A Sc-for-vanadium substitution in trirutile Ta2VO6 (1-in-4 replacement) was studied in PBEsol (remark: not the ground state), where its ΔE_sub equals -3.21 eV.